A neutral Pt monovacancy (V_{Pt}) (8-fold site) in intermetallic Sc₄Pt₃Ga (space group R3̄m, no. 166) (32 atoms/cell) was studied in rev-vdW-DF2, where its average DOS within approximately ±0.4 eV of the Fermi level equals 0.661 states/eV per atom.
Within HSE, the (11-20) surface of GaB3N3P (space group P3m1) (4.3 Å film) is found to have a CBM depth below vacuum of 4.16 eV.